Computed values

* aqueous Ge–Ge bond scission in the Ge model cluster Ge(OH)3–GeH3 by HF, 3 extra explicit H2O, [etchant] = 1 M, associative pathway: ωB97M-V/SMD//B3LYP-D4 (remark: this method missed its lab check) electronic energy of the entrance-channel complex relative to the separated-reactant asymptote -33.8 kJ/mol, electronic energy of the first transition state (Ge–F bond formation with hydrogen transfer) with respect to the isolated reactants -15.0 kJ/mol, electronic energy ΔE of the first intermediate (an adduct) with the separated reactants as zero -20.4 kJ/mol, relative electronic energy of TS2 (Ge–Ge scission, separated reactants = 0) 98.4 kJ/mol, electronic energy of the second intermediate (bond cleaved, new group on the central atom) relative to the separated reactants 93.5 kJ/mol, third-step (H transfer) transition-state electronic energy relative to the reactants at infinite separation 96.0 kJ/mol
* cleavage of the Si–H bond in the SiGe cluster model SiH(GeH3)F–H by HF in aqueous solution, 3 extra explicit H2O, [etchant] = 1 M, associative pathway: ωB97M-V/SMD//B3LYP-D4 (remark: this method missed its lab check) electronic energy of the entrance-channel complex relative to the separated-reactant asymptote -22.7 kJ/mol, electronic energy of the first transition state (Si-F bond formation) relative to the separated reactants -20.1 kJ/mol, electronic energy of the adduct intermediate relative to the separated reactants -29.3 kJ/mol, second-transition-state electronic energy ΔE measured from the isolated reactants (Si–H bond scission accompanied by H transfer) 20.9 kJ/mol, electronic energy of the post-reactive complex measured from the reactants at infinite separation -97.5 kJ/mol